Calculated properties

We ran DD-RSH-CAM on Re_Mg in ordered Mg0.75Cd0.25Te in No. 215 (alloy with ordered site occupancies) and found that its distance from the Re atom to its nearest neighbour, Te (charge +3) is 2.55 Å, its displacement of the Re atom from the lattice site (charge +3) is 0.02 Å, its distance from the Re atom to its nearest neighbour, Te (charge +2) is 2.61 Å, its displacement of the Re atom from the lattice site (charge +2) is 0.09 Å, its distance from the Re atom to its nearest neighbour, Te (charge +1) is 2.69 Å and its displacement of the Re atom from the lattice site (charge +1) is 0.01 Å.

We ran HSE06 on Re on Bi's site in rhombohedral Bi2Te3 in R-3m and found that its distance from the Re atom to its nearest neighbour, Te (charge +1) is 2.74 Å, its displacement of the Re atom from the lattice site (charge +1) is 0.28 Å, its distance from the Re atom to its nearest neighbour, Te (charge 0) is 2.73 Å and its displacement of the Re atom from the lattice site (charge 0) is 0.30 Å.